| Compound | Space group | System | Functional | Remark | Result |
|---|---|---|---|---|---|
| CuGa₂AsS₂ | #119 | self-localized electron | r2SCAN meta-GGA | no self-trapped carrier was found | trapping energy 0.00 eV |
| CdGa4P4S | R3m | Mg on Ga's site, site 3a at 0 0 0.59 | r2SCAN with HSE06 band edges | - | transition level above valence band (0/-1) 0.06 eV; transition level below conduction band (0/-1) 2.30 eV |